Simulation summary

DFT-r2SCAN run on orthorhombic Ir2Mo6N3Os7 [Pmm2, orthorhombic] finished: calculated density = 16.62 g/cm3, decomposition energy ΔEd (compound minus competing phases) = 33 meV/atom, cohesive energy = 6.89 eV per atom, Fermi-level density of states = 0.40 per eV per atom